Computed values

HSE06 gives ordered Mg0.25Cd0.75Se0.25S0.25Te0.5 (Cm, #8) a calculated band gap of 1.7 eV.
SCAN+rVV10 predicts that CdIn8 (I4/mmm, #139) (at 2 GPa) has a calculated band gap of 0.0 eV.